TiSi (Fm-3m) by r²SCAN => average volume per atom 16.5 A^3/atom
ordered Cs0.5Rb0.5CaSb (P4mm) by PET-MAD-S 1.6 (machine-learned potential) (remark: without LO-TO splitting) => ω_max(Γ) 196 1/cm
Fe4Co5 (I4/mmm) by rVV10 => density of states within about 0.2 eV of the Fermi energy 0.981 states/eV per atom, spin polarization near the Fermi level -13.43 %, maximum atom-resolved spin moment 2.468 μ_B
CuBiOTe (P4/nmm) by PET-MAD-S 1.6 (machine-learned potential) => lowest zone-center optical phonon frequency (negative if imaginary) 39.39 1/cm
B4N3P (Cm) by HSE => computed minimum vertical band gap 1.906 eV, hole effective mass mh* harmonically averaged over directions 0.314 mₑ
ordered SrAuAs0.75P0.25 (Imm2), -1.5% biaxial strain in the (001) plane, other dimensions held by GGA-PBEsol => ΔE vs. the undeformed cell 3.291 meV per atom, mean in-plane normal stress in the tension-positive convention -1.468 GPa
MgBeSn2As4 (I-4) by r²SCAN (remark: doubtful) => effective mass of electrons 0.09 mₑ
HfIr2Ga (I4/mmm), -2.4% biaxial strain in the (001) plane by r²SCAN => density of states within about 0.2 eV of the Fermi energy 0.264 states/eV per atom, avg. Fermi velocity vF 8.523 10⁵ m/s, ΔE vs. the undeformed cell 19.47 meV per atom, mean in-plane normal stress in the tension-positive convention -8.159 GPa
Ir3InAl2 (P4/mmm) by PET-OMat-S (machine-learned potential) => heat of formation -0.65 eV atom⁻¹
Zr4CN (Cmmm), +2% biaxial strain in the (010) plane, other dimensions held by TPSS => computed band gap 0.00 eV
Nb3VC2N2 (R-3m) by HSE => density of states within about 0.2 eV of the Fermi energy 0.403 states/eV per atom
BaMgAg2 (R-3m) by r2SCAN+SOC => density of states within about 0.2 eV of the Fermi energy 0.518 states/eV per atom, avg. Fermi velocity vF 6.264 10⁵ m/s
Na3TeF (Pm-3m), +1.2% uniaxial strain along [111] by r²SCAN => computed band gap 2.99 eV
Cs2LaBiS4 (P2/m) by GGA-PBEsol => hole effective mass mh* harmonically averaged over directions 0.559 mₑ, GH 21.79 GPa, Hill-averaged Young's modulus 55.49 GPa, ν_VRH 0.273, polycrystalline P-wave velocity 3.723 km s⁻¹
MgAl2Se4 (R-3m) by LDA => lowest zone-center optical phonon frequency (negative if imaginary) 40.84 1/cm
Hf2AlN (R-3m) by GGA-PBEsol => heat of formation -1.10 eV atom⁻¹
ordered In0.5Al0.5P0.25As0.75 (R3m), +2.25% shear strain between [1-100] and [11-20] by GFN1-xTB (tight binding) => lowest zone-center optical phonon frequency (negative if imaginary) 14.52 1/cm
ZnMnO3 (R-3) by GW (G0W0 from r2SCAN) => computed band gap 3.17 eV
CsYIn2BrCl5 (P1) by r²SCAN => ⟨ε∞⟩ 3.147, mean long-wavelength refractive index 1.774
Sr2CaSnTe4 (P2/m) by GGA-PBEsol => ⟨ε∞⟩ 8.665, mean long-wavelength refractive index 2.944
rhombohedral Al4C3 (R-3m), -1.5% biaxial strain in the (11-20) plane by PET-OMAD-S (machine-learned potential) => ΔE vs. the undeformed cell 5.535 meV per atom, mean in-plane normal stress in the tension-positive convention -5.197 GPa
ordered GaP0.25As0.25Sb0.5 (Pmm2) by SevenNet-0 (machine-learned potential) => lowest zone-center optical phonon frequency (negative if imaginary) 51.96 1/cm
Ir4NiPd3Si4 (I-42m) by HSE => heat of formation -0.50 eV atom⁻¹
La2HfZrO7 (Cm) by HSE => computed band gap 5.66 eV